Calculated properties

Within optB88-vdW//rev-vdW-DF2, Sc(cyclo[C(CH2)CHCHCHCH]) adsorbed on Al/Sc-terminated Al3Sc(111) precovered with 12.1 N per nm² (1.16 nm² cell) (remark: the same calculation in rev-vdW-DF2 missed its lab check on clean surfaces; the surface itself rearranges; the layer rearranges into a lower form than its reference; may include a further rebuilding of the surface) is found to have a reaction energy of formation from solid scandium, gaseous CH4 and gaseous H2 of 2.27 eV and a coverage-induced change in adsorption energy from the clean surface (positive if weaker) of -2.31 eV.

Within DD-PBE0, O interstitial in 2:1:3 (In:Ga:Zn) amorphous In-Ga-Zn oxide (at a site where it rests at charge 0 as a peroxide ion, with O bonded to Zn at 1.95 Å, Zn at 2.13 Å, In at 2.24 Å, and O bonded to Zn at 2.02 Å, Ga at 2.16 Å, Zn at 2.47 Å) (remark: a learned potential made the glass; not checked against measurements, and a related check on crystals missed; one site in one model; includes a lasting rearrangement of the glass) is found to have a transition level ε(0/2-) measured down from the CBM of 0.90 eV and a transition level ε(0/2-) measured from the VBM of 2.10 eV.